## Yb3Al2O5F2 (I4/mmm)
PBEsol results
f-electron excitation energy to the unoccupied bands in the Hubbard-I approximation: 2.6 eV

## Rh2TeBr5 (P-1)
HSE06 results
theoretical VBM–CBM gap: 1.8 eV